Task: estimate the GGA-PBE result for Hf3SnO8 (space group P2/m) (at 3 GPa).
Answer: hole effective mass (harmonic mean over directions) 1.826 m_0

Task: estimate the BLYP result for In3GaAlN5 (space group R3m) (remark: doubtful: the gap is so narrow that the bands may be inverted).
Answer: hole effective mass (harmonic mean over directions) 0.140 m_0

Task: estimate the GFN1-xTB (tight binding) result for W3MoS8 (space group Imm2) (+2.25% shear strain between [100] and [010]).
Answer: hole effective mass (harmonic mean over directions) 1.014 m_0

Q: What does LAK give for Ba2ZrSnO6 (space group P4/mmm) (+2.4% biaxial strain in the (110) plane) (remark: doubtful)?
A: The hole effective mass (harmonic mean over directions) is 1.338 m_0.

Q: What does GGA-PBE give for WN2 (space group Fd-3m) (+1.5% uniaxial strain along [001]) (remark: doubtful)?
A: The hole effective mass (harmonic mean over directions) is 0.227 m_0.

Task: estimate the LAK result for ScGa2AlO6 (space group Cm) (+1.5% biaxial strain in the (100) plane, other dimensions held) (remark: doubtful).
Answer: hole effective mass (harmonic mean over directions) 2.685 m_0

Q: What does optB88-vdW give for In2GaAlS5O (space group Cm) (-1.2% uniaxial strain along [010])?
A: The hole effective mass (harmonic mean over directions) is 1.193 m_0.

Q: What does optB88-vdW give for a sheet of HfZrS4 (+2% uniaxial strain in its plane, at right angles to a shortest lattice vector)?
A: The hole effective mass (harmonic mean over directions) is 0.257 m_0, the E_strain is 3.805 meV atom⁻¹ and the uniaxial stress (tension positive) is 1.576 N/m.

Q: What does GGA-PBEsol give for PbZnS2 (space group Cm) (+1.5% biaxial strain in the (010) plane, other dimensions held)?
A: The hole effective mass (harmonic mean over directions) is 0.514 m_0, the E_strain is 1.346 meV atom⁻¹ and the average of the two in-plane principal stresses (tension taken as positive) is 0.984 GPa.

Q: What does r²SCAN give for Al2PAs (space group F-43m)?
A: The hole effective mass (harmonic mean over directions) is 0.307 m_0.

Task: estimate the GGA-PBEsol result for CsLiMoS4 (space group F-43m) (remark: doubtful).
Answer: hole effective mass (harmonic mean over directions) 1.185 m_0

Task: estimate the PBEsol+U result for HfZrTi2Se8 (space group Pm) (remark: doubtful).
Answer: hole effective mass (harmonic mean over directions) 0.621 m_0

Q: What does GGA-PBEsol give for In2GaAl3N6 (space group Cm) (+1.5% biaxial strain in the (001) plane) (remark: doubtful)?
A: The hole effective mass (harmonic mean over directions) is 1.487 m_0.

Task: estimate the GGA-PBEsol result for a sheet of ScBiSb2Te6.
Answer: hole effective mass (harmonic mean over directions) 0.693 m_0

Q: What does GGA-PBE give for MgCdHf2O6 (space group R3)?
A: The hole effective mass (harmonic mean over directions) is 1.549 m_0.

Task: estimate the PBE+U result for TiSiO4 (space group P-3m1) (on the lattice of HfSiO4).
Answer: hole effective mass (harmonic mean over directions) 1.584 m_0